Simulation summary

BeSiP2 (I-42d) / DD-RSH-CAM / calculated bandgap difference (lowest direct − fundamental, DD-RSH-CAM): 0.00 eV